Computed values

At the r²SCAN level, Pt3PdCoNiSi3Ge3 (P1) (2 + 2 superlattice) shows a mean Ge–neighbor distance (6 nearest neighbors) of 2.561 Å.

According to r²SCAN, Ca2Pd2Al2SiGe (Pm) (superlattice, 1/1 stacking) has a mean Ge–neighbor distance (6 nearest neighbors) of 2.724 Å and a mean Si–neighbor distance (6 nearest neighbors) of 2.637 Å.

At the r²SCAN level, Mg2SiGeO6 (Amm2) (superlattice, 2/2 stacking) shows a mean Ge–neighbor distance (6 nearest neighbors) of 1.895 Å.